Computed values

Pt3Ni in Pmmm was studied in r2SCAN, where its E_f equals -0.05 eV/atom.
AgLuF4 in P4/mmm was studied in WC, where its E_f equals -3.04 eV/atom.
Within HSE06, TlAsTe2 in R3m is found to have an E_f of -0.11 eV/atom.
ordered SnSe1.5Te0.5 in P-6m2 was studied in r2SCAN+rVV10, where its E_f equals -0.12 eV/atom.
WV2Ta3 in Cmmm was studied in HSE06, where its E_f equals -0.02 eV/atom.
GaAl3Zn4Y2 in C222 was studied in MACE-MPA-0 (machine-learned potential), where its E_f equals -0.41 eV/atom.
Ca3NF3 in P21/m was studied in BLYP (remark: doubtful: it includes the strain energy of another functional's geometry), where its E_f equals -3.00 eV/atom.
Within r2SCAN+rVV10, Zn2Pb3S2Se3 in R3m is found to have an E_f of -0.61 eV/atom.
Within mBEEF, Al3In2As3Sb2 in Imm2 (remark: doubtful: it includes the strain energy of another functional's geometry) is found to have an E_f of -0.38 eV/atom.
LuBa2AsO6 in Fm-3m was studied in PBEsol, where its E_f equals -2.69 eV/atom.
Within r2SCAN+D3(BJ)-ATM, Ca4Au2AsP in P2/m is found to have an E_f of -1.05 eV/atom.
Within r2SCAN, Mg2GeTe4 in I-42m is found to have an E_f of -0.59 eV/atom.
Al4NP2As in P-4m2 was studied in r2SCAN, where its E_f equals -0.73 eV/atom.
AlRu3NbTi in Amm2 was studied in BEEF-vdW, where its E_f equals -0.65 eV/atom.
Within PBEsol, ordered Sr0.5Ca0.5Sb2 in P-1 is found to have an E_f of -0.67 eV/atom.
Pd7PtIn4 in P-1 was studied in r2SCAN, where its E_f equals -0.55 eV/atom.